compound & space group & system & functional & remark & net spin moment [μB per atom] \\
\hline
BaLuCuFeO$_5$ & P4mm, No. 99 & - & MVS & not the ground state & 0.54 \\
BaCr$_2$O$_5$ & Pmmn, No. 59 & +4.5% uniaxial deformation along [001] & DFT-LDA & - & 0.00 \\
Co2Mg3 & P-3m1 & - & PBEsol+SOC & - & 0.38 \\
Fe3GaSn2 & P6/mmm & - & TASK & not the ground state & 1.15 \\